Q: What does PBEsol on HSE06 geometries give for a W-on-Hf substitution in monoclinic HfO₂ (charge -2, spin 1, about C1 symmetry, nucleus: Hf with 7 O at 2.04 to 2.32 Å, 2.87 Å from the atom with the most spin) (remark: hardly checked against measurements for such a metal; this charge is never the stable one; the isotropic part lacks core polarization)?
A: The ¹⁷⁷Hf Fermi contact hyperfine interaction is -11.9 MHz and the b(¹⁷⁷Hf) in A∥ = a + 2b is -0.66 MHz.